* Hf2ZrNiPd3As4 [Cm]: optB88-vdW (remark: doubtful: it includes the strain energy of another functional's geometry) ΔH$_{mix}$ relative to Hf$_2$ZrNi$_4$As$_4$ (I$\bar{4}$2m) and Hf$_2$ZrPd$_4$As$_4$ (I$\bar{4}$2m) 0.326 meV atom⁻¹